DFT results

crystal & symmetry & case & theory & remark & result \\
\hline
GeSb2S4 & - & 2D sheet & DFT-PBE & without LO-TO splitting & highest phonon wavenumber at q = 0 (without LO–TO splitting) 285 cm⁻¹ \\
SrCaMn2Bi4 intermetallic & P4mm & -1.2% [100] uniaxial strain & DFT-PBE & not the ground state & net magnetization 0.99 μB/atom \\
HfWO5 & I4mm & - & DFT (LDA) & doubtful & hole effective mass (harmonic mean over directions) 1.584 m0 \\
HfVN2F2 & Pm & +0.75% shear strain between [100] and [010] & DFT-PBEsol & - & computed energy gap 0.00 eV \\
Ba2MnHgS4 (barium manganese mercury sulfide) & P4/mmm & +1.5% [100]/[001] shear strain & DFT-HSE06 & - & net magnetization 0.61 μB/atom \\
TiTaAl6 intermetallic & P4/mmm & +0.5% isotropic strain within the (001) plane & DFT-PBE & - & lattice constant a 3.868 Å; cell parameter along the c axis 8.606 Å; mass per unit volume 5.038 g/cm³; mean nearest-neighbour distance 2.735 Å; shortest center-to-vertex distance in the Al coordination polyhedron 2.735 Å; longest center-to-vertex distance in the Al coordination polyhedron 2.901 Å \\
MnFe3 intermetallic & P-6m2 & - & PW91 & doubtful: it includes the strain energy of another functional's geometry & energy relative to the P2/m phase 52.83 meV/atom \\
TiCoMoAl intermetallic & F-43m & - & PET-OMat-S (machine-learned potential) & without LO-TO splitting & highest phonon wavenumber at q = 0 (without LO–TO splitting) 327 cm⁻¹ \\